DFT results

At the DFT-r2SCAN level, the (10-10) BaLaTe2 surface [R-3m] (4.0 Å film) shows a D(E) averaged from about 0.2 eV below to about 0.2 eV above EF of 0.805 states/eV per atom.

At the DFT-PBEsol level, the (110) Ti4RuPd surface [P4/mmm] (6.5 Å film) shows a D(E) averaged from about 0.2 eV below to about 0.2 eV above EF of 1.611 states/eV per atom.